Calculated properties

Formula	Space group	Functional	Result
tetragonal Ca2Rh4InSn3	No. 115	DFT (r2SCAN)	ε″ (interband, 0.5 eV) 90; ε″ (interband, 0.75 eV) 54; ε″ (interband, 1 eV) 34; ε″ (interband, 1.25 eV) 26; ε″ (interband, 1.5 eV) 21; ε″ (interband, 2 eV) 13
orthorhombic Nd2Zn5Pb	No. 63	DFT (r2SCAN)	ε″ (interband, 3 eV) 18; ε″ (interband, 5 eV) 7.6
tetragonal CaRu2Sn2B	No. 123	DFT (r2SCAN)	ε″ (interband, 3 eV) 15; ε″ (interband, 5 eV) 9.8
monoclinic Pd6Cu2In	No. 12	DFT (r2SCAN)	ε″ (interband, 0.5 eV) 109; ε″ (interband, 0.75 eV) 67; ε″ (interband, 1 eV) 47; ε″ (interband, 1.25 eV) 38; ε″ (interband, 1.5 eV) 28; ε″ (interband, 2 eV) 19
La2IrPt3Sn4	P-4m2	DFT (r2SCAN)	ε″ (interband, 0.5 eV) 67; ε″ (interband, 0.75 eV) 35; ε″ (interband, 1 eV) 25; ε″ (interband, 1.25 eV) 20; ε″ (interband, 1.5 eV) 17; ε″ (interband, 2 eV) 15
MoNiGe	Pnma	DFT (r2SCAN)	ε″ (interband, 3 eV) 17; ε″ (interband, 5 eV) 11
trigonal TiNb3V8	No. 156	DFT (r2SCAN)	ε″ (interband, 3 eV) 20; ε″ (interband, 5 eV) 11
tetragonal Y4AsTe3	No. 139	r²SCAN+rVV10	ε″ (interband, 0.5 eV) 31; ε″ (interband, 0.75 eV) 29; ε″ (interband, 1 eV) 7.2; ε″ (interband, 1.25 eV) 3.1; ε″ (interband, 1.5 eV) 2.3; ε″ (interband, 2 eV) 1.9
Sr2Zn2In	Cmmm	DFT (r2SCAN)	ε″ (interband, 3 eV) 6.7; ε″ (interband, 5 eV) 3.4
tetragonal AgAu5Bi	No. 123	DFT (r2SCAN)	ε″ (interband, 0.5 eV) 104; ε″ (interband, 0.75 eV) 61; ε″ (interband, 1 eV) 39; ε″ (interband, 1.25 eV) 27; ε″ (interband, 1.5 eV) 17; ε″ (interband, 2 eV) 13
orthorhombic dicobalt phosphide	-	DFT (r2SCAN)	ε″ (interband, 3 eV) 17; ε″ (interband, 5 eV) 8.1
tetragonal TiTaFe2	No. 123	DFT (r2SCAN)	ε″ (interband, 3 eV) 22; ε″ (interband, 5 eV) 14
hexagonal Y2Ir3Ge	No. 194	DFT (r2SCAN)	ε″ (interband, 0.5 eV) 68; ε″ (interband, 0.75 eV) 41; ε″ (interband, 1 eV) 37; ε″ (interband, 1.25 eV) 36; ε″ (interband, 1.5 eV) 23; ε″ (interband, 2 eV) 17
La2Zn2Ga	C2/m	DFT (r2SCAN)	ε″ (interband, 3 eV) 11; ε″ (interband, 5 eV) 7.3
BaIrSn	C2/m	DFT (r2SCAN)	ε″ (interband, 3 eV) 9.9; ε″ (interband, 5 eV) 6.0
Nb2C	Pbcn	DFT (r2SCAN)	ε″ (interband, 3 eV) 16; ε″ (interband, 5 eV) 12
monoclinic Ti8C2N3	No. 12	DFT (r2SCAN)	ε″ (interband, 0.5 eV) 53; ε″ (interband, 0.75 eV) 39; ε″ (interband, 1 eV) 32; ε″ (interband, 1.25 eV) 27; ε″ (interband, 1.5 eV) 23; ε″ (interband, 2 eV) 21
Ni2H	P-3m1	DFT (r2SCAN)	ε″ (interband, 0.5 eV) 97; ε″ (interband, 0.75 eV) 59; ε″ (interband, 1 eV) 37; ε″ (interband, 1.25 eV) 28; ε″ (interband, 1.5 eV) 22; ε″ (interband, 2 eV) 19
tetragonal Sr2NiAgN	No. 123	DFT (r2SCAN)	ε″ (interband, 0.5 eV) 26; ε″ (interband, 0.75 eV) 14; ε″ (interband, 1 eV) 11; ε″ (interband, 1.25 eV) 11; ε″ (interband, 1.5 eV) 11; ε″ (interband, 2 eV) 9.7
trigonal Mg3Pd2Pt	No. 164	DFT (r2SCAN)	ε″ (interband, 0.5 eV) 103; ε″ (interband, 0.75 eV) 28; ε″ (interband, 1 eV) 15; ε″ (interband, 1.25 eV) 10; ε″ (interband, 1.5 eV) 9.7; ε″ (interband, 2 eV) 10
cubic CaThRh4	No. 216	DFT (r2SCAN)	ε″ (interband, 0.5 eV) 92; ε″ (interband, 0.75 eV) 71; ε″ (interband, 1 eV) 64; ε″ (interband, 1.25 eV) 52; ε″ (interband, 1.5 eV) 39; ε″ (interband, 2 eV) 20
tetragonal Mg6In2Sn	No. 136	DFT (r2SCAN)	ε″ (interband, 3 eV) 5.4; ε″ (interband, 5 eV) 1.3
hexagonal Ti3GeC2	No. 194	DFT (r2SCAN)	ε″ (interband, 3 eV) 15; ε″ (interband, 5 eV) 12
tetragonal Ta2Ru3	No. 139	DFT (r2SCAN)	ε″ (interband, 0.5 eV) 54; ε″ (interband, 0.75 eV) 44; ε″ (interband, 1 eV) 38; ε″ (interband, 1.25 eV) 39; ε″ (interband, 1.5 eV) 30; ε″ (interband, 2 eV) 27
cubic TaNi4Au	No. 216	DFT (r2SCAN)	ε″ (interband, 3 eV) 20; ε″ (interband, 5 eV) 7.8
Hf3Zr4TiN8	R-3m	DFT (r2SCAN)	ε″ (interband, 0.5 eV) 61; ε″ (interband, 0.75 eV) 16; ε″ (interband, 1 eV) 7.6; ε″ (interband, 1.25 eV) 4.2; ε″ (interband, 1.5 eV) 2.8; ε″ (interband, 2 eV) 2.5
tetragonal ZrRh4Zn2Ge	No. 123	DFT (r2SCAN)	ε″ (interband, 0.5 eV) 16; ε″ (interband, 0.75 eV) 44; ε″ (interband, 1 eV) 28; ε″ (interband, 1.25 eV) 25; ε″ (interband, 1.5 eV) 25; ε″ (interband, 2 eV) 22
orthorhombic SnSb3	No. 25	r²SCAN+rVV10	ε″ (interband, 3 eV) 8.9; ε″ (interband, 5 eV) 4.3
orthorhombic TaNbB2	No. 38	DFT (r2SCAN)	ε″ (interband, 0.5 eV) 36; ε″ (interband, 0.75 eV) 37; ε″ (interband, 1 eV) 34; ε″ (interband, 1.25 eV) 32; ε″ (interband, 1.5 eV) 30; ε″ (interband, 2 eV) 21
hexagonal Ca3AgAl3Si2	No. 189	DFT (r2SCAN)	ε″ (interband, 3 eV) 17; ε″ (interband, 5 eV) 5.9
SrRh6Ga12	R-3m	DFT (r2SCAN)	ε″ (interband, 3 eV) 13; ε″ (interband, 5 eV) 10
orthorhombic LaPdSn3	No. 65	DFT (r2SCAN)	ε″ (interband, 3 eV) 15; ε″ (interband, 5 eV) 7.8